Simulation summary

When the band of the N-H stretch of hydrogen-bonded NH bonded to two Si (the lower in wavenumber of 2 such; one mode per cell) at the reacting site before the step N-H* + N-Hf(NH2)3* → (N)2Hf(NH2)2* + NH3 (earlier: HfCl4 binds at N-H and loses Cl as HCl, then NH3 replaces the grafted group's Cl with NH2, releasing HCl (three times)) on (0001)-oriented β-Si₃N₄ with 6.0 NH₂ and 6.0 NH surface species per nm² (1.5 nm² cell) is calculated with r2SCAN+rVV10 (remark: such values missed their lab check in r2SCAN+rVV10; rough for a hydrogen-bonded group), the anharmonic frequency (Morse estimate) is 2898 1/cm. We ran r2SCAN on an extra Ti atom in amorphous Al3O3N (charge +1, mean over cells' lowest sites) (remark: this method missed its lab check; a learned potential made the glass; charge or spin leaves the guest in some cells) and found that its dNN of Ti is 2.08 Å. When the aqueous oxidation of the Si-Si bond of Si(OH)-Si at a corner of a ten-atom cage cut from silicon and capped with H, as on a (111) face (a cluster model of silicon) by H2O2 with F⁻ (3 further explicit waters, etchant at 1 mol/L, its parts already together, multistep oxidation) is calculated with ωB97M-V/C-PCM//B3LYP-D4 (remark: this method missed its lab check), the activation free energy at 25 °C (largest rise from the reactants or any earlier minimum) is 66.7 kJ mol⁻¹ and the log10 of the reaction rate per bond in 1/s from the Eyring equation at 25 °C with the preassociated etchant complex at 1 M is 1.1. When an added F atom (bonded to 2 Hf at 2.11 to 2.35 Å with an angle of 144°; 2.4 Å into the monoclinic HfO2(010) from the electrode's outer plane) at F on O's site (2.4 Å into the monoclinic HfO2(010) from the electrode's outer plane) in a stack of monoclinic HfO2(010) between Pt(111) electrodes is calculated with LAK ΔSCF on r2SCAN geometries (remark: atoms' shifts narrowly missed their lab check; one small model of the interface; the oxide's binding energies are probably too high), the Fermi-level-referenced F 1s binding energy (calibrated with one measured line) is 684.26 eV.